{"formula": "half-Heusler LuNiSb", "case": "+3.6% biaxial strain in the (111) plane, other dimensions held", "xc": "DFT-PBEsol", "remark": "doubtful: the gap is so narrow that the bands may be crossed or inverted", "calculated smallest direct gap [eV]": 0.913}
{"formula": "cubic barium titanate", "measured": "band gap = 3.41 eV (thermal gap from high-temperature equilibrium conductivity (above 600 C), conductivity minimum vs PO2)", "xc": "HSEsol", "calculated smallest direct gap [eV]": 3.179}
{"formula": "zincblende gallium phosphide", "sg": "F-43m", "measured": "smallest direct gap = 2.9 eV (extrapolated to 0 K, photoconductivity)", "xc": "PBE0", "calculated smallest direct gap [eV]": 3.078}
{"formula": "NaAgCl2", "sg": "P-3m1", "xc": "WC", "calculated smallest direct gap [eV]": 1.466}
{"formula": "Sr2BN2Br", "sg": "R-3m", "xc": "BLYP", "calculated smallest direct gap [eV]": 2.787}
{"formula": "AlB5N6", "sg": "P-6m2", "case": "at 2 GPa", "xc": "PBE+D3(BJ)", "calculated smallest direct gap [eV]": 3.676}
{"formula": "PZT 50/50 (Pb2ZrTiO6)", "sg": "I4mm", "case": "+0.75% biaxial strain in the (001) plane", "xc": "PBEsol0", "calculated smallest direct gap [eV]": 4.270}
{"formula": "CsCuO2", "sg": "Cmcm", "xc": "DFT-HSE06", "calculated smallest direct gap [eV]": 3.195}
{"formula": "ZrPI", "case": "nanosheet, +2% biaxial strain in its plane", "xc": "HSE06@PBE", "calculated smallest direct gap [eV]": 2.840}
{"formula": "Sn9Si3O16", "sg": "C222", "case": "+3% biaxial strain in the (001) plane, other dimensions held", "xc": "r²SCAN+rVV10", "calculated smallest direct gap [eV]": 2.009}
{"formula": "zincblende zinc sulfide", "sg": "F-43m", "measured": "band gap = 3.6 eV (β, 0 K)", "xc": "PBEsol0", "calculated smallest direct gap [eV]": 3.766}
{"formula": "HgZnS2", "sg": "P3m1", "case": "at 2 GPa", "xc": "PBE0@PBE", "calculated smallest direct gap [eV]": 1.964}
{"formula": "silver carbonate (Ag2CO3)", "sg": "P21/m", "xc": "HSE06@PBE", "calculated smallest direct gap [eV]": 2.627}
{"formula": "hexagonal yttrium orthoaluminate", "sg": "P63/mmc", "xc": "GW (G0W0@PBE)", "calculated smallest direct gap [eV]": 5.747}
{"formula": "A-type yttrium oxide", "sg": "P-3m1", "case": "+2% biaxial strain in the (10-10) plane, other dimensions held", "measured": "unstrained Y2O3 (Ia-3): band gap = 5.6 eV (approximate value)", "xc": "DFT-PBE", "calculated smallest direct gap [eV]": 4.429}
{"formula": "PbCdSeTe", "sg": "R3m", "case": "-0.5% biaxial strain in the (0001) plane", "xc": "DFT-r2SCAN", "calculated smallest direct gap [eV]": 1.198}